Calculations on a Si atom (bonded to 1 H at 1.49 Å, 2 O at 1.62 to 1.64 Å and 1 Si at 2.48 Å; bonded to the added H; 0.1 Å into the Si from the interface) at interstitial H (charge 0; spin moment 1 μB; 0.4 Å into the Si from the interface) in a stack of (001)Si/Si4O5N2 structure with PBEsol ΔSCF on HSE06 geometries (remark: atoms' shifts narrowly missed their lab check; one small model of the interface; the frozen core made Si's shifts 12% too large in test molecules) yield a Si 2p initial-state shift with respect to the average binding energy in the interior of the silicon without the defect of 1.02 eV and a core-hole relaxation contribution to the Si 2p photoelectron binding-energy shift, with zero at the mean line inside the defect-free silicon of 0.75 eV.